Computed values

| Formula | expt. | Theory | Remark | Result |
|---|---|---|---|---|
| GaAs(110) with a CuAl<sub>2</sub> overlayer | - | r²SCAN with HSE06 band edges | this method failed its lab check | electron injection barrier 0.63 eV; hole injection barrier 0.60 eV |
| P63/mmc Hf2S(10-10) on Cccm SrGa2Te4(010) | - | r²SCAN+rVV10 with HSE06 band edges | this method failed a lab check: a barrier's change between two metals on one substrate | electron injection barrier -0.04 eV; hole injection barrier 0.88 eV |
| Pm-3m Ni3Ge(110) on Pnma GeSe(100) | - | r²SCAN+rVV10 with HSE06 band edges | this method failed a lab check: a barrier's change between two metals on one substrate | electron injection barrier 0.34 eV; hole injection barrier 0.99 eV |
| monolayer α-In<sub>2</sub>Se<sub>3</sub> (tetrahedral In down)/Cd(10-10) | - | r²SCAN+rVV10 with HSE06 band edges | this method failed a lab check: a barrier's change between two contacts, against spectra | electron injection barrier 0.162 eV; hole injection barrier 1.376 eV |
| Pd(111)/brookite-type TiO<sub>2</sub>(110) interface | Pd on TiO2: Schottky barrier for electrons = 0.67 eV (initial value in air, before hydrogen exposure) | r²SCAN+rVV10 with HSE06 band edges | - | electron injection barrier 0.81 eV |
| Si(001) with a NiSi<sub>2</sub> overlayer, with F segregation | - | r²SCAN with HSE06 band edges | this method failed its lab check | electron injection barrier 0.38 eV; hole injection barrier 0.74 eV |
| monolayer MoSe<sub>2</sub>/Ag(100) | - | r²SCAN+rVV10 with HSE06 band edges | this method failed a lab check: a barrier's change between two contacts, against spectra | electron injection barrier 0.521 eV; hole injection barrier 1.284 eV |
| I4/mcm Zr2Si(101) on Pna21 CdP2(100) | - | r²SCAN+rVV10 with HSE06 band edges | this method failed a lab check: a barrier's change between two metals on one substrate | electron injection barrier 0.86 eV; hole injection barrier 1.25 eV |
| Ta<sub>2</sub>Si(112) contact to SnSe<sub>2</sub>(0001) | - | r²SCAN+rVV10 with HSE06 band edges | this method failed a lab check: a barrier's change between two metals on one substrate | electron injection barrier 0.14 eV; hole injection barrier 1.13 eV |
| ZnO(000-1) with a FeB overlayer | - | r²SCAN with HSE06 band edges | this method failed its lab check | electron injection barrier 0.09 eV; hole injection barrier 2.41 eV |
| Fe<sub>3</sub>Al<sub>2</sub>Si<sub>4</sub>(001) contact to rhombohedral MoS<sub>2</sub>(0001) | - | r²SCAN+rVV10 with HSE06 band edges | this method failed a lab check: a barrier's change between two metals on one substrate | electron injection barrier 0.56 eV; hole injection barrier 0.85 eV |
| H-terminated diamond(111) with a MoP overlayer | - | r²SCAN with HSE06 band edges | this method failed its lab check | electron injection barrier 4.77 eV; hole injection barrier 0.53 eV |
| ZnO(0001) with a Gd<sub>3</sub>Si<sub>5</sub> overlayer | - | r²SCAN with HSE06 band edges | this method failed its lab check; 4f levels left out | electron injection barrier -0.75 eV; hole injection barrier 3.25 eV |
| Cd<sub>2</sub>SeTe(110) with a NbCrN overlayer | - | r²SCAN with HSE06 band edges | this method failed its lab check | electron injection barrier 0.22 eV; hole injection barrier 0.87 eV |
| amorphous Ge0.5Hf0.5O1.45N0.36 on GaN | - | r²SCAN with hybrid band edges | a learned potential made the glass; this method failed a lab check: barrier for electrons | conduction-edge offset (Ge<sub>0.5</sub>Hf<sub>0.5</sub>O<sub>1.45</sub>N<sub>0.36</sub> minus GaN) 1.404 eV |
| LaRh(001) contact to CrN(100) | - | r²SCAN+rVV10 with HSE06 band edges | this method failed a lab check: a barrier's change between two metals on one substrate | electron injection barrier 0.27 eV; hole injection barrier 1.35 eV |
| monolayer MoSe<sub>2</sub>/PtTe | - | r²SCAN+rVV10 with HSE06 band edges | this method failed a lab check: a barrier's change between two contacts, against spectra | electron injection barrier 1.014 eV; hole injection barrier 0.791 eV |
| Yb(110) contact to SiGe(110) | - | r²SCAN+rVV10 with HSE06 band edges | this method failed a lab check: a barrier's change between two metals on one substrate | electron injection barrier 0.44 eV; hole injection barrier 0.57 eV |
| InP3 on GaAs(110) | - | r²SCAN with HSE06 band edges | this method failed its lab check | electron injection barrier 0.59 eV; hole injection barrier 0.64 eV |
| Pt(001)/BaO-terminated BaSnO<sub>3</sub>(001) interface | - | r²SCAN+rVV10 with HSE06 band edges | - | electron injection barrier 0.53 eV |
| R-3m Bi(0001) on Fm-3m ScN(100) | - | r²SCAN+rVV10 with HSE06 band edges | this method failed a lab check: a barrier's change between two metals on one substrate | electron injection barrier 0.23 eV; hole injection barrier 0.69 eV |
| Pd(111)/corundum-type In<sub>2</sub>O<sub>3</sub>(0001) interface | - | r²SCAN+rVV10 with HSE06 band edges | - | electron injection barrier 0.68 eV |
| Co(0001) on La2O3(0001) (A-type sesquioxide structure) | - | r²SCAN+rVV10 with HSE06 band edges | - | electron injection barrier 1.88 eV |
| Ru(0001)/polar orthorhombic hafnia-type ZrO<sub>2</sub>(100) interface | - | r²SCAN+rVV10 with HSE06 band edges | - | electron injection barrier 1.72 eV |
| Ni(111)/PbWO<sub>4</sub>(101) interface | - | r²SCAN+rVV10 with HSE06 band edges | - | electron injection barrier 2.00 eV |
| Cmcm Pd3S(001) on P42/nmc HfO2(100) | - | r²SCAN+rVV10 with HSE06 band edges | this method failed a lab check: a barrier's change between two metals on one substrate | electron injection barrier 2.71 eV; hole injection barrier 3.59 eV |
| tetragonal YSi<sub>2</sub>(001) contact to TmOI(001) | - | r²SCAN+rVV10 with HSE06 band edges | this method failed a lab check: a barrier's change between two metals on one substrate; 4f levels left out | electron injection barrier 1.59 eV; hole injection barrier 2.42 eV |
| Pm-3m NiAl(110) on I-42m Cu2CdSnTe4(001) | - | r²SCAN+rVV10 with HSE06 band edges | this method failed a lab check: a barrier's change between two metals on one substrate | electron injection barrier 0.35 eV; hole injection barrier 0.16 eV |
| LaSn<sub>3</sub>(110) contact to SiGe(110) | - | r²SCAN+rVV10 with HSE06 band edges | this method failed a lab check: a barrier's change between two metals on one substrate | electron injection barrier 0.82 eV; hole injection barrier 0.18 eV |
| TaSn2 on AlN(0001) | - | r²SCAN with HSE06 band edges | this method failed its lab check | electron injection barrier 1.90 eV; hole injection barrier 3.71 eV |
| P6/mmm SrAg5(0001) on Pbcm CaNb2O4(010) | - | r²SCAN+rVV10 with HSE06 band edges | this method failed a lab check: a barrier's change between two metals on one substrate | electron injection barrier 2.07 eV; hole injection barrier 0.02 eV |
| Cu(111)/BAs(110) interface | - | r²SCAN+rVV10 with HSE06 band edges | - | electron injection barrier 1.54 eV |